Q: What does GGA-PBE give for AlIn2GaN4 in Pm, monoclinic ((2,2) superlattice)?
A: The hole effective mass (harmonic mean over directions) is 0.282 m_0.

Task: estimate the PBEsol+D3(BJ) result for InGa2AlAs2P2 in Pm (1 + 1 superlattice).
Answer: hole effective mass (harmonic mean over directions) 0.170 m_0

Q: What does GGA-PBE give for Zr2NiPtGe2 in P-4m2, tetragonal ((1,1) superlattice)?
A: The hole effective mass (harmonic mean over directions) is 0.495 m_0.

Task: estimate the GGA-PBEsol result for InAlO3 in P63/mmc, hexagonal.
Answer: hole effective mass (harmonic mean over directions) 1.436 m_0

Task: estimate the RPBE result for Ge2N2O in Cmc21, orthorhombic.
Answer: hole effective mass (harmonic mean over directions) 1.436 m_0

Task: estimate the PBE+D3(BJ) result for ordered AlSb0.5As0.5 in P-4m2, tetragonal ((1,1) superlattice).
Answer: hole effective mass (harmonic mean over directions) 0.193 m_0

Q: What does mBJ give for MgCdZn2O4 in Pm (1 + 1 superlattice)?
A: The hole effective mass (harmonic mean over directions) is 1.222 m_0.

Task: estimate the GGA-PBE result for GaAlSbAs in Cm (2 + 2 superlattice).
Answer: hole effective mass (harmonic mean over directions) 0.129 m_0

Task: estimate the GGA-PBEsol result for A-type Sc2O3.
Answer: hole effective mass (harmonic mean over directions) 0.780 m_0

Task: estimate the revPBE result for Rb4KNaAu2O2 in P4/mmm, tetragonal ((1,1) superlattice) (remark: doubtful).
Answer: hole effective mass (harmonic mean over directions) 1.523 m_0

Q: What does LDA give for InAlP2 in Pmc21?
A: The hole effective mass (harmonic mean over directions) is 0.316 m_0.

Task: estimate the GGA-PBEsol result for ScInO3 in P63/mmc, hexagonal (remark: doubtful).
Answer: hole effective mass (harmonic mean over directions) 0.670 m_0

Q: What does GGA-PBE give for Y2TaNbO8 in P-4m2 (1 + 1 superlattice)?
A: The hole effective mass (harmonic mean over directions) is 2.830 m_0.

Task: estimate the r²SCAN result for Al2Ga2PAs2Sb in Cm (2 + 2 superlattice).
Answer: hole effective mass (harmonic mean over directions) 0.197 m_0

Q: What does GGA-PBE give for Cd3ZnS2Se2 in Pm, monoclinic?
A: The hole effective mass (harmonic mean over directions) is 0.247 m_0.

Task: estimate the GGA-PBEsol result for KAgTa2O6 in P4/mmm, tetragonal ((1,1) superlattice) (remark: doubtful).
Answer: hole effective mass (harmonic mean over directions) 1.624 m_0